## Zn2OS (Cm)
r2SCAN results
mean distance from the Zn site to its first shell of neighbours: 2.074 Å